Computed values

crystal; space group; system; theory; remark; result
AlGaZnS4; No. 82; -2.4% biaxial strain in the (001) plane; PBEsol; -; "E_strain 5.576 meV atom⁻¹; half-trace of the in-plane stress tensor (compression negative) -1.796 GPa"
K6AsBi; No. 187; +0.5% biaxial strain in the (10-10) plane; PBEsol; -; "E_strain 0.135 meV atom⁻¹; half-trace of the in-plane stress tensor (compression negative) 0.117 GPa"
tetragonal indium monotelluride; -; -0.8% biaxial strain in the (100) plane; r²SCAN+SOC; -; "E_strain 0.648 meV atom⁻¹; half-trace of the in-plane stress tensor (compression negative) -0.395 GPa"
ZrPt2Se6; C2/m; -2.4% biaxial strain in the (001) plane; PET-MAD-S 1.6+D3(BJ) (machine-learned potential); -; "E_strain 6.603 meV atom⁻¹; half-trace of the in-plane stress tensor (compression negative) -1.983 GPa"
Heusler Co2FeGe; -; +2% biaxial strain in the (001) plane; CHGNet 0.3.0 (machine-learned potential); -; "E_strain -1.385 meV atom⁻¹; half-trace of the in-plane stress tensor (compression negative) -0.464 GPa"
SiTe (silicon monotelluride); No. 36; +1.5% uniaxial strain along [001]; rev-vdW-DF2; -; "E_strain 1.487 meV atom⁻¹; uniaxial stress (+ tensile, − compressive) 1.271 GPa"
Fe3B (triiron boride); No. 62; +1% biaxial strain in the (010) plane; r2SCAN; doubtful; "E_strain 2.043 meV atom⁻¹; half-trace of the in-plane stress tensor (compression negative) 3.281 GPa"
15R-silicon carbide; -; +1.6% uniaxial strain along [1-100]; PET-OMAD-S (machine-learned potential); -; "E_strain 3.669 meV atom⁻¹; uniaxial stress (+ tensile, − compressive) 7.018 GPa"
W4Se5S3; No. 8; +1.5% uniaxial strain along [010]; r²SCAN+D3(BJ); -; "E_strain 2.702 meV atom⁻¹; uniaxial stress (+ tensile, − compressive) 2.963 GPa"
Zn3CuPt4; No. 139; +3% biaxial strain in the (110) plane, other dimensions held; PET-OMat-S (machine-learned potential); -; "E_strain 28.87 meV atom⁻¹; half-trace of the in-plane stress tensor (compression negative) 9.900 GPa"
AlInB8P6Sb4; Pm; +2% uniaxial strain along [010]; r2SCAN; -; "E_strain 3.989 meV atom⁻¹; uniaxial stress (+ tensile, − compressive) 3.893 GPa"
K2UO4 (potassium uranate); No. 139; +3% biaxial strain in the (100) plane, other dimensions held; r²SCAN+rVV10+SOC; -; "E_strain 15.35 meV atom⁻¹; half-trace of the in-plane stress tensor (compression negative) 4.236 GPa"
RuCaSr2O6; No. 87; -2.4% biaxial strain in the (001) plane, other dimensions held; MACE-MPA-0 (machine-learned potential); -; "E_strain 13.32 meV atom⁻¹; half-trace of the in-plane stress tensor (compression negative) -6.618 GPa"
InNi2PdSb; No. 156; +1% biaxial strain in the (0001) plane; MACE-MPA-0 (machine-learned potential); -; "E_strain 2.504 meV atom⁻¹; half-trace of the in-plane stress tensor (compression negative) 2.342 GPa"
Al2Co5Ti3; No. 123; +2.4% biaxial strain in the (001) plane; PET-OMat-S (machine-learned potential); -; "E_strain 11.02 meV atom⁻¹; half-trace of the in-plane stress tensor (compression negative) 5.721 GPa"
Cu3PSe4 (copper selenophosphate); No. 31; -2% biaxial strain in the (001) plane; r2SCAN; -; "E_strain 7.899 meV atom⁻¹; half-trace of the in-plane stress tensor (compression negative) -3.027 GPa"
Cu2BaO2; No. 141; +3% biaxial strain in the (110) plane, other dimensions held; LDA; -; "E_strain 18.55 meV atom⁻¹; half-trace of the in-plane stress tensor (compression negative) 5.894 GPa"
In8RhLa2; No. 123; +2.25% shear strain between [001] and [110]; PET-OMat-S (machine-learned potential); -; "E_strain 1.299 meV atom⁻¹; shearing stress 0.722 GPa"
CdRhSr2N; No. 123; +2% uniaxial strain along [001], other dimensions held; SevenNet-l3i5 (machine-learned potential); -; "E_strain 3.447 meV atom⁻¹; uniaxial stress (+ tensile, − compressive) 2.327 GPa"
stannite copper zinc germanium selenide; No. 121; -1% biaxial strain in the (100) plane; LDA; -; "E_strain 1.141 meV atom⁻¹; half-trace of the in-plane stress tensor (compression negative) -0.882 GPa"
Al3B4P5As2; No. 44; -0.75% biaxial strain in the (010) plane; PET-OMAD-S+D3(BJ) (machine-learned potential); -; "E_strain 1.444 meV atom⁻¹; half-trace of the in-plane stress tensor (compression negative) -2.023 GPa"
Cu2CdGeTe4; I-42m; +3% shear strain between [110] and [001]; LDA; -; "E_strain 2.299 meV atom⁻¹; shearing stress 0.923 GPa"
GaZr4SiC2; No. 187; -1.2% biaxial strain in the (10-10) plane; PET-OMat-S (machine-learned potential); -; "E_strain 3.377 meV atom⁻¹; half-trace of the in-plane stress tensor (compression negative) -2.827 GPa"
AlTiO3; No. 148; +1% biaxial strain in the (0001) plane; MACE-MPA-0 (machine-learned potential); -; "E_strain 2.313 meV atom⁻¹; half-trace of the in-plane stress tensor (compression negative) 3.756 GPa"
SnTiHfS6; No. 148; +2.25% uniaxial strain along [11-20]; rev-vdW-DF2; -; "E_strain 3.263 meV atom⁻¹; uniaxial stress (+ tensile, − compressive) 2.218 GPa"
CsSbTe2; No. 160; +2.4% shear strain between [0001] and [11-20]; r2SCAN; -; "E_strain 1.198 meV atom⁻¹; shearing stress 0.398 GPa"
Ni4PtCoMn4; No. 83; +1% biaxial strain in the (001) plane; CHGNet 0.3.0 (machine-learned potential); not the ground state; "E_strain 0.253 meV atom⁻¹; half-trace of the in-plane stress tensor (compression negative) 0.272 GPa"
Ti2NbVSi4; Pmmm; -1.5% biaxial strain in the (010) plane; PET-OMat-S (machine-learned potential); -; "E_strain 6.319 meV atom⁻¹; half-trace of the in-plane stress tensor (compression negative) -4.804 GPa"
W8Nb; No. 139; +1.5% biaxial strain in the (001) plane; GFN1-xTB (tight binding); -; "E_strain 9.962 meV atom⁻¹; half-trace of the in-plane stress tensor (compression negative) 6.016 GPa"
Mo4SeTe7; No. 156; -3.6% biaxial strain in the (0001) plane; rev-vdW-DF2; -; "E_strain 34.47 meV atom⁻¹; half-trace of the in-plane stress tensor (compression negative) -6.449 GPa"
CrB-type vanadium monoboride; -; -4.5% uniaxial strain along [010], other dimensions held; PET-OMAD-S (machine-learned potential); -; "E_strain 36.76 meV atom⁻¹; uniaxial stress (+ tensile, − compressive) -31.91 GPa"
Ni3Fe7; No. 12; +2% uniaxial strain along [001], other dimensions held; EAM (force field); -; "E_strain 4.637 meV atom⁻¹; uniaxial stress (+ tensile, − compressive) 6.223 GPa"